First-principles data

formula, symmetry, theory, remark, formation energy [eV per atom], measured
As2 Ca1 O8 Sn1, "C2/m, no. 12", revTPSS, doubtful: it includes the strain energy of another functional's geometry, -1.68, -
CuInTe2 (copper indium telluride), "I-42d, no. 122", MS2, doubtful: it includes the strain energy of another functional's geometry, -0.23, formation enthalpy = -0.2775 eV/atom
Ta-W-Re compound Ta2W2Re, "I4mm, no. 107", PET-OMAD-S (machine-learned potential), -, -0.15, -
I1 Li3 O1, "Pm-3m, no. 221", PBEsol, -, -1.61, -
Hf-Zr-Mo-Ga compound HfZrMoGa, "P4mm, no. 99", LDA, -, -0.37, -
MnGe4SSe4, R3m, LDA, not the ground state; doubtful: it includes the strain energy of another functional's geometry, -0.21, -
RbNa2CuS2 (rubidium sodium copper sulfide), "I4/mmm, no. 139", HSE06, -, -1.01, -
NaTlSe2 (sodium thallium selenide), "R-3m, no. 166", PBEsol, -, -0.50, -
Cu2 Se3 Si1, "Cc, no. 9", LDA, -, -0.28, -
C1 Si2 Ti6, "P-62m, no. 189", MACE-MPA-0 (machine-learned potential), -, -0.63, -
YAgTe2 (yttrium silver telluride), "P2_12_12_1, no. 19", vdW-DF2, -, -0.95, -
Ba3 S1 Te2, "I4/mmm, no. 139", LDA, -, -2.02, -
Nb-Mn-Ru compound NbMnRu2, "P4/mmm, no. 123", r2SCAN, -, -0.32, -
Ba6GeO8, Fm-3m, r²SCAN+rVV10, doubtful: it includes the strain energy of another functional's geometry, -2.62, -
Mo2PtNi, P4/mmm, PET-OMat-S (machine-learned potential), -, -0.14, -
Ag1 Cu1 Hg1 Se4 Sn1, "I-4, no. 82", r2SCAN, -, -0.32, -